DFT results

## amorphous In-Ga oxide (In:Ga = 2:1), In atom (bonded to 5 O; to 6 O without the defect; 2.23 Å from the defect) at an O vacancy (charge +2; the missing O was bonded to 2 In and 2 Ga; nearest metals In at 2.1 Å, Ga at 2.2 Å, In at 2.2 Å, Ga at 2.5 Å and Ga at 3.7 Å)
r2SCAN results
remark: not checked against measurements; a learned potential made the glass; without the cell's charged background, about 0.2 eV higher per unit of positive charge; with the core hole its sign may differ
initial-state In 1s binding-energy shift (relative to its element's mean in the defect-free film): 0.50 eV
initial-state In 1s binding-energy shift (relative to the same atom without the defect): 0.67 eV

## HfO2 in Pca21, substitutional N impurity at the O site next to a substitutional N impurity at the O site (N_O–N_O), charge +1, at a 3-fold site of O, C1 symmetry
r2SCAN results
bond length N-N (at the defect): 1.379 Å
net spin moment: 1 μB

## otherwise H-covered 3C-SiC(001)-2×1, reaction H(g) + F* → HF(g) (abstraction by a radical) at a surface Si atom, a neighbouring Si bears H, 1.52 nm² cell
ωB97M-V//r2SCAN+rVV10 results
remark: not checked against measurements
reaction energy (from the separated reactants to the separated products): 0.43 eV

## β-Si3N4(0001) with a mixed termination of 6.0 OH nm⁻² and 6.0 NH nm⁻², etch step (*N)2(*NH)Si(OH) + H2O(g) + H2O(g) → (*N)2Si(OH)2···*NH2 + H2O(g) (H2O adding across the Si-N back bond (to *NH), with a second H2O as the proton's relay), 1.50 nm² cell
r2SCAN+rVV10 results
remark: one edge is a state of the slab's back; the surface is metastable, as it has a lower form
lowest unoccupied level of the slab (after the step, with any gaseous product gone, relative to vacuum): -1.52 eV

## free h-BN monolayer in vacuum, one impact of a neutral 5 eV F atom, incident along the normal, aimed at a point 0.1 Å from the highest B atom, on a line that passes 0.10 Å from B at the top and 1.38 Å from N at the top, slab at 0 K, at the moment of the greatest force on the projectile
r2SCAN molecular dynamics results
remark: one trajectory, not a mean
force on the projectile: 31.0 eV/Å
distance from the projectile to the nearest B atom: 1.07 Å
depth of the projectile (below the host's highest atom, negative above it): -1.26 Å
kinetic energy of the projectile: 0.85 eV

## bare (10-10) facet of hexagonal wurtzite ZnO, surface Zn atom (bonded to 3 O, and to N of the adsorbate; 0.3 Å above the adsorbate-free surface's top heavy atom) beside the adsorbed product of the step SiH3* → SiH2* + H* (earlier: SiH3(NiPr2) dissociates at its bond to NiPr2), coverage 0.75 per nm²
r2SCAN on r2SCAN+rVV10 geometries results
remark: the product may have lower forms
Bader charge of Zn (ground state): 1.26 e
Bader charge of Zn (with the core hole, counting its charge): 1.77 e

## TaB2 in P6/mmm, Ag migration by the vacancy mechanism, on Ta's site, paired with a vacancy of Ta
RPBE on r2SCAN geometries results
remark: not checked against measurements
solute-vacancy binding energy (positive if they attract): 0.12 eV

## an O vacancy with added N near the interface of monoclinic HfO2(001) on amorphous SiO2, 0.5 Å into the monoclinic HfO2 from interface 2
HSE06 results
remark: one site in one model; this method missed its lab check
isotropic N-14 hyperfine coupling of the atom with the most spin (charge state 0): 23.7 MHz